Computed values

| crystal | symmetry | case | theory | remark | result | measured |
|---|---|---|---|---|---|---|
| TiRuO4 | Cmmm | - | PBE | - | electronic DOS in a window of about ±0.2 eV centered on the Fermi energy 0.689 states/eV per atom | - |
| Ba3ZrTi2O9 | Pmm2 | at 8 GPa | PBE | doubtful | orientationally averaged effective hole mass (harmonic average) 1.238 mₑ | - |
| KLaTe2 | R-3m | +3% uniaxial strain along [1-100], other dimensions held | MACE-MPA-0 (machine-learned potential) | - | elastic strain energy 6.129 meV atom⁻¹; σ_uniaxial (tensile > 0) 1.599 GPa | - |
| HfCoIr2Si4 | Pm | +3% biaxial strain in the (001) plane, other dimensions held | PBEsol | - | avg. NN distance rNN 2.386 angstrom; shortest Co–X distance (X in the first shell) 2.256 angstrom; distance from cobalt to the furthest atom in its first coordination sphere 2.385 angstrom | - |
| W3MoO8 | P-6m2 | - | rVV10 | - | ρ 9.161 g/cc; avg. NN distance rNN 2.063 angstrom; a 2.856 angstrom; length of lattice vector c 19.90 angstrom; mean O-site bond distance (CN = 3) 2.063 angstrom | - |
| MgAg4Sb2 | R-3m | - | PBE | - | electronic DOS in a window of about ±0.2 eV centered on the Fermi energy 0.215 states/eV per atom | - |
| simple cubic Bi | Pm-3m | - | PBE+D3(BJ) | - | electronic DOS in a window of about ±0.2 eV centered on the Fermi energy 0.536 states/eV per atom; average electron speed at the Fermi level 17.11 10⁵ m/s | - |
| BaCdBiF | P4/nmm | - | PET-MAD-S 1.6 (machine-learned potential) | - | elastic stiffness constant C44 20.05 GPa; Poisson's ratio νH in the Hill approximation 0.293; polycrystalline P-wave velocity 2.813 km s⁻¹; speed of sound (shear waves, polycrystal) 1.521 km s⁻¹; Debye temperature from elastic constants 168.5 K | - |
| InCuGa2O4 | P-6m2 | +3.38% shear strain between [0001] and [11-20] | SevenNet-l3i5+D3(BJ) (machine-learned potential) | - | elastic strain energy 0.866 meV atom⁻¹; shear component of the stress tensor 0.685 GPa | - |
| ZnHgBr4 | - | two-dimensional crystal, +1.2% biaxial strain in its plane | PBE | - | lowest zone-center optical phonon frequency (negative if imaginary) -137.2 cm^-1 | - |
| InGa6ScN8 | P-42m | - | PET-MAD-S 1.6 (machine-learned potential) | - | incompressibility 174 GPa | - |
| SnGe9 | Imm2 | +2.25% uniaxial strain along [100], other dimensions held | GFN1-xTB (tight binding) | - | elastic strain energy 4.240 meV atom⁻¹; σ_uniaxial (tensile > 0) 2.278 GPa | - |
| PtNi5 | Pmmm | - | PBE | - | magnetic moment per atom 0.60 μB/atom | - |
| NbNi3 | Pmmn | +2.4% biaxial strain in the (010) plane, other dimensions held | r²SCAN | - | avg. NN distance rNN 2.532 angstrom; shortest Ni–X distance (X in the first shell) 2.527 angstrom; distance from nickel to the furthest atom in its first coordination sphere 2.734 angstrom | - |
| TiMo2NbO8 | C2/m | - | PBE | not the ground state | mean Mo-site bond distance (CN = 6) 2.038 angstrom | - |
| zincblende aluminum phosphide | F-43m | - | HSE06 | - | theoretical bandgap 2.34 eV | band gap = 2.5 eV (300 K) |